r²SCAN run on RhAu8 (I4/mmm), uniaxial [001] strain of +1.5% finished: calculated bandgap = 0.00 eV
HSE06 run on Ba2Ca2AsBiS (I4mm) finished: calculated bandgap = 1.03 eV
HSE06 run on Ba4Sn2Sb5 (P2/m), keeping the Ba4Sn2Bi5 lattice finished: calculated bandgap = 0.00 eV
HSE06 run on Cr4SbP7 (P1) finished: calculated bandgap = 0.00 eV
HSE06 run on Zn7S2Se2Te3 (C2/m) finished: calculated bandgap = 0.00 eV
DD-RSH-CAM run on Ca3Al3Si2NbO14 (P321) finished: calculated bandgap = 7.64 eV
TASK run on LuCuO2 (R-3m) finished: calculated bandgap = 3.24 eV
r²SCAN run on BaAgAsO4 (P-42c), keeping the BaAgPO4 lattice finished: calculated bandgap = 2.31 eV
HSE06 run on C3Si (Pmma), +1.5% isotropic strain within the (001) plane finished: calculated bandgap = 1.68 eV
PBEsol run on cubic double perovskite strontium aluminum niobate, uniaxial [111] strain of +1.2% finished: calculated bandgap = 3.01 eV
HSE06 run on Pd8Ga2Bi (C2/m) finished: calculated bandgap = 0.00 eV
HSE06 run on VW3O8 (Pmmn) finished: calculated bandgap = 0.00 eV
PBEsol run on TiCoNi2 (P4/mmm), +2% isotropic strain within the (001) plane finished: calculated bandgap = 0.00 eV
PBEsol run on Li7Pt2 (P-31m) finished: calculated bandgap = 0.00 eV
HSE06 run on BaCaMn4As4 (Pm), -1% isotropic strain within the (001) plane finished: calculated bandgap = 0.00 eV
WC run on Be3Zn3S4Te2 (P3m1), +1.5% isotropic strain within the (0001) plane finished: calculated bandgap = 1.27 eV
HSE06 run on manganese aluminum (MnAl) (Pm-3m), +2.4% isotropic strain within the (001) plane finished: calculated bandgap = 0.00 eV
HSE06+D3 run on silicon diselenide (SiSe2) (P-3m1), uniaxial [11-20] strain of -1% finished: calculated bandgap = 1.02 eV; vs experiment: unstrained SiSe2 (phase not stated): band gap = 2.4 eV
PBEsol run on ScTaPt4Ga2 (P-6m2) finished: calculated bandgap = 0.00 eV
HSE06 run on V4O9 (Pnma), uniaxial [010] strain of +1.5% (remark: doubtful) finished: calculated bandgap = 0.76 eV
HSE12s run on selenium (Se) (Pm-3m), at a pressure of 1.5 GPa finished: calculated bandgap = 0.00 eV; vs experiment: Se (P3121) at ambient pressure: band gap = 1.74 eV
rev-vdW-DF2 run on HfZrMoS6 (P-31m) finished: calculated bandgap = 0.00 eV
mBJ run on BaSr2Ti3O9 (P-3m1), uniaxial strain ∥ [11-20]: +2.4%, transverse dimensions constant finished: calculated bandgap = 2.64 eV
DD-r2SCANH run on Al3SbO7 (R3m) finished: calculated bandgap = 5.07 eV
DD-RSH-CAM run on phosphoric acid (H3PO4) (Cm), at a pressure of 1 GPa finished: calculated bandgap = 11.00 eV
r²SCAN run on NiAs-type niobium monosulfide, at a pressure of 5 GPa finished: calculated bandgap = 0.00 eV
r²SCAN run on MgV2O5 (Cmcm), at a pressure of 9 GPa finished: calculated bandgap = 1.22 eV
HSE06 run on c-boron nitride, +3.6% shear deformation between [110] and [001] finished: calculated bandgap = 5.69 eV; vs experiment: unstrained BN (zincblende, F-43m): band gap = 6.4 eV (300 K, indirect)
HSE06 run on V5Pd (C2/m), -2.25% (001) biaxial strain, out-of-plane dimension fixed finished: calculated bandgap = 0.00 eV
PBEsol run on YAgSe2 (C2/m), +3% (100) biaxial strain, out-of-plane dimension fixed finished: calculated bandgap = 1.65 eV
LDA run on BaSrTe2 (P4/mmm) finished: calculated bandgap = 1.35 eV
LDA run on carbon diselenide (CSe2) (P42/mnm), P41212 before optimization finished: calculated bandgap = 1.73 eV